crystal; space group; system; theory; remark; surface energy [J m-2]
VWGe4(110); P4/mmm; 9.3 Å thick; r²SCAN; -; 1.71
Nb2Co(101); I4/mcm; 9.6 Å thick; r2SCAN+rVV10; -; 3.03
CoTi2Si2(100); P4/mbm; 8.8 Å thick; PBEsol; -; 2.55
La2SbSe(11-20); R-3m; 11.1 Å thick; LDA; doubtful: it includes the strain energy of another functional's geometry; 1.05
MgHgZn2S4(11-20); R3m; 5.9 Å thick; r²SCAN; -; 0.45
Rh4Ni3Ge(100); I4/mmm; 9.5 Å thick; PBEsol; -; 2.33
Ag6Al(101); I4/mmm; 8.7 Å thick; r2SCAN+SOC; doubtful: it includes the strain energy of another functional's geometry; 1.08
YRhAu2(100); I4/mmm; 8.0 Å thick; r2SCAN+SOC; -; 1.65
Ta3W2Mo(110); P4/mmm; 9.1 Å thick; EAM (force field); -; 2.19
Hf4MoGe3(100); I4/mcm; 10.4 Å thick; HSE06; doubtful: it includes the strain energy of another functional's geometry; 2.19
SrCF(010); C2/m; 10.2 Å thick; PBEsol; -; 0.66
MgYNiCu(110); F-43m; 6.9 Å thick; LDA; doubtful: it includes the strain energy of another functional's geometry; 1.52
LaAu2GaSn(100); P4/nmm; 9.1 Å thick; optB88-vdW; doubtful: it includes the strain energy of another functional's geometry; 1.07
TiNb2Mo(110); Fm-3m; 4.5 Å thick; HISS; doubtful: it includes the strain energy of another functional's geometry; 2.45
Ca2Ti3O8; C2/m; (110) surface, 15.7 Å film; vdW-DF-C09; doubtful: it includes the strain energy of another functional's geometry; 1.15
Cu4Zn3Al2(10-10); P-3m1; 3.6 Å thick; PBEsol; -; 1.52